Calculated properties

## AlNbO<sub>4</sub> (#60), neutral oxygen interstitial, vs. pure elements, 48 atoms/cell
MACE-MPA-0 (machine-learned potential) results
defect formation energy: 2.36 eV